When tetragonal intermetallic Ir4Co(110) [No. 87] (8.4 Å thin film) is calculated with LDA (remark: doubtful: it includes the strain energy of another functional's geometry), the γ_surf is 4.27 J/m2.
When orthorhombic zirconium palladium platinum silicide Zr2Pd3PtSi4 [No. 21] is calculated with r²SCAN, the mean Pd–neighbor distance (4 nearest neighbors) is 2.424 angstrom.
We ran TM on V substituting for Ta in a sheet of TaW2S4Se2 (1 in 5) (remark: doubtful) and found that its vacuum work function is 5.36 eV.
We ran r²SCAN on trigonal strontium copper selenide SrCu2Se2(11-20) [No. 164] (8.2 Å thin film) and found that its valence band maximum below the vacuum level is 3.74 eV.
When monoclinic Sc4Sr2SO7 [No. 12] is calculated with r²SCAN, the mean atomic volume is 13.7 Å³ per atom.
When monoclinic Mg6Te5Se [No. 12] is calculated with PBEsol (remark: doubtful), the electron effective mass m* is 0.22 m0.
When orthorhombic hafnium zirconium copper silicide HfZrCuSi4 [No. 63] is calculated with r²SCAN, the density of states within about 0.4 eV of the Fermi energy is 0.252 states/eV per atom.
When tetragonal vanadium silicide V5Si3 [No. 140] is calculated with r²SCAN, the cell parameter a is 9.352 angstrom, the lattice parameter c is 4.695 angstrom, the ρ_calc is 5.483 g/cm^3, the mean nearest-neighbour (NN) spacing is 2.440 angstrom and the smallest interatomic separation is 2.348 angstrom. When it is measured, a = 9.431, c = 4.756 Å (tetragonal) and the density is 5.321 g/cm³ (X-ray).
When Cu4Ni2SiGeO10 [Cm] is calculated with LDA (remark: doubtful: it includes the strain energy of another functional's geometry), the energy of mixing ΔE_mix (reference states: Cu2NiSiO5 and Cu2NiGeO5, both in space group C2/m) is 1.505 meV per atom.
We ran PBEsol on monoclinic HgLi2HF6(100) [No. 12] (8.4 Å thin film) and found that its density of states within about 0.2 eV of the Fermi energy is 0.366 states/eV per atom.
We ran DD-RSH-CAM on the Sn(As) defect (site 2 of 2) in orthorhombic cesium arsenide Cs2As3 [No. 69] (substitution level 1/18) and found that its computed largest energy gap near the Fermi level is 0.913 eV, its computed electronic gap between occupied and empty levels is 0.913 eV, its total magnetic moment per cell is 1 μB and its highest spin magnetic moment among all atomic sites is 0.170 μB.
We ran r²SCAN on a (0001) film of intermetallic TaRu3 (around 9 angstroms thick, outermost ruthenium swapped out for rhodium) and found that its density of states within about 0.2 eV of the Fermi energy is 0.948 states/eV per atom.